Simulation summary

crystal & case & functional & remark & log10 of the site-normalized forward rate constant in s⁻¹ at unit coverages, 200 °C & log10 of the site-normalized forward rate constant in s⁻¹ at unit coverages, 300 °C & log10 of the site-normalized forward rate constant in s⁻¹ at unit coverages, 400 °C & log10 of the backward rate constant in site⁻¹ s⁻¹ at 300 °C and unit coverages \\
\hline
reaction Ru(Me-amd)* + H* → Ru* + HMe-amd* on Ru(10-11) & HMe-amd: N,N'-dimethylacetamidine, Me-amd: N,N'-dimethylacetamidinate & harmonic transition-state theory on optB88-vdW//rev-vdW-DF2 & the same calculation in rev-vdW-DF2 missed its lab check on barriers; the saddle is only one stage's, and another may be higher; DFT didn't follow the whole path & -4.0 & -1.0 & 1.1 & 1.0 \\